First-principles data

| crystal | space group | system | method | remark | net magnetic moment [μB/atom] |
|---|---|---|---|---|---|
| tetragonal Sr$_{2}$Fe$_{2}$OSe$_{2}$F$_{2}$ | I4/mmm, No. 139 | (1 0 0) face, slab thickness = 4.0 Å | r2SCAN | - | 0.89 |
| trigonal Ru$_{2}$Co | P$\bar{3}$m1, No. 164 | (0001) face, slab thickness = 6.3 Å | PBEsol+SOC | - | 0.24 |
| tetragonal MnAu$_{4}$Ag | P4/mmm, No. 123 | (1 0 1) face, slab thickness = 6.3 Å | r²SCAN+rVV10 | not the ground state | 0.76 |
| Co2VGe2 | I4/mmm | - | HSE06 | doubtful: the cells may be in different spin or electronic states, so their differences needn't come from the stated change | 0.61 |
| tetragonal PuOBr | P4/nmm, No. 129 | (1 0 0) face, slab thickness = 6.1 Å | optPBE-vdW | - | 1.67 |
| tetragonal Co$_{5}$Ga$_{4}$Al | P4/mmm, No. 123 | (1 0 1) face, slab thickness = 8.3 Å | HSE06 | - | 0.59 |
| Fe$_{4}$IrAl$_{5}$ | - | slab model of the (110) surface, with a thickness of about 8 Å | BEEF-vdW | - | 0.55 |
| hexagonal Fe$_{3}$As | P6$_{3}$/mmc, No. 194 | (0001) face, slab thickness = 6.3 Å | HSE03 | - | 2.29 |
| tetragonal ScMnRuSi$_{2}$ | I$\bar{4}$m2, No. 119 | (1 0 0) face, slab thickness = 7.7 Å | HSE06 | - | 0.65 |
| BaSrAu4 | - | (100) film, about 7 Å thick ({11-20} on the underlying hexagonal axes), with Ni for the outermost Au | PBEsol | - | 0.15 |
| Fe2Co4CGe2 | - | (101) film, about 12 Å thick ({111} on the underlying cubic axes), with Rh for the outermost Co | HSE06 | - | 0.96 |
| rhombohedral MnPdS$_{2}$ | R$\bar{3}$m, No. 166 | - | HISS | - | 0.88 |
| tetragonal TiMn$_{2}$Ga$_{5}$ | I4/mmm, No. 139 | (1 0 0) face, slab thickness = 5.7 Å | vdW-DF-C09 | - | 0.69 |
| trigonal Rb$_{2}$NaMnH$_{6}$ | P$\bar{3}$m1, No. 164 | - | HSE06 | - | 0.20 |
| tetragonal FeWO$_{4}$Cl | P4/nmm, No. 129 | isolated sheet, number of layers: 1 | PBEsol+U | not the ground state | 0.71 |
| hexagonal U$_{2}$ReAl$_{3}$ | P6$_{3}$/mmc, No. 194 | - | rVV10 | - | 0.76 |
| rhombohedral FeRh$_{4}$Si$_{2}$ | R$\bar{3}$m, No. 166 | (10$\bar{1}$1) face, slab thickness = 6.9 Å | rMS-RPBEl | - | 0.63 |
| VPd5Au2 | I4/mmm | (100) surface, 9.8 Å film | PBEsol | - | 0.09 |
| Mo2C | - | (11-20) film, about 10 Å thick, with Ti for the outermost Mo | PBEsol | - | 0.01 |
| Mn5ZnGa2 | I4/mmm | (100) surface, 9.4 Å film | HSE12 | - | 2.38 |
| hexagonal Nb$_{2}$Cu$_{3}$Al | P6$_{3}$/mmc, No. 194 | (10$\bar{1}$0) face, slab thickness = 8.5 Å | HSE12s | - | 0.05 |
| Ti3Co2Cu | P4/mmm | - | SOGGA | - | 0.00 |
| TbTi2Ga4(101) slab | I4/mmm | film thickness 4.2 Å | PBEsol | - | 1.15 |
| tetragonal MoGeO$_{4}$ | I4$_{1}$md, No. 109 | - | MS1 | - | 0.33 |